Simulation summary

Crystal  Space group  System  Theory  Remark  Result
amorphous multicomponent oxide with In, Ga and Zn cations in a mole ratio of 1:4:1  -  O atom (bonded to 3 Ga; 2.77 Å from the defect) at an O vacancy holding one H (charge +1; as H on metal; the missing O was bonded to 1 In and 2 Ga; nearest metals Ga at 1.9 Å, In at 2.5 Å, Ga at 2.9 Å, Ga at 2.9 Å and Ga at 3.3 Å)  r2SCAN  such values missed their lab check; a learned potential made the glass  C_Q(¹⁷O) 5.47 MHz; asymmetry parameter η of the electric field gradient tensor 0.79
carborundum  P6_3mc  two-layer Shockley-type stacking fault with the Zhdanov sequence (6,2) on (0001), polytype 4H, Zhdanov indices towards the silicon face, 3% out-of-plane tensile strain, constant-stress enthalpy rather than bare energy  LDA on r2SCAN geometries  -  electron potential energy discontinuity at the fault, positive if higher on the cation-face side -0.181 eV
a-HfO2 with an OH site density of 6.7 sites/nm²  -  reaction Hf(NMe2)4 → HfC8H24N4(H)* (in which the surface's O-H bond parts, with what it took from the surface in brackets; Hf(NMe2)4 = tetrakis(dimethylamido)hafnium) at a full inhibitor layer of butanethiol (bound by BuSH + OH* → C4H9S* + H2O; 3.3 per nm²), less one molecule per cell,, 1.19 nm² periodic slab model  ωB97M-V//r2SCAN+rVV10  not checked against measurements; one patch of a glass that a learned potential made  reaction energy from the separated reactants to the adsorbed products -2.33 eV
bare W(110) surface  -  reaction Mo(CO)6 → Mo(CO)5* + CO* at a full inhibitor layer of acetylacetone (enol) (bound by Hacac → C5H7O2* + ½ H2; 2.7 per nm²), less one molecule per cell,, supercell area 1.48 nm², p_gas = 10 Pa  transition-state theory on rev-vdW-DF2//r2SCAN+rVV10  not checked against measurements; the product can fall back, so it assumes a further step that takes 1 s; with estimated vibrations  log10 of the net rate per site in s⁻¹ at 150 °C, for this reaction in the absence of competing ones -5.8; log10 of the net rate per site in s⁻¹ at 250 °C, for this reaction in the absence of competing ones -4.7; log10 of the net rate per site in s⁻¹ at 350 °C, for this reaction in the absence of competing ones -4.0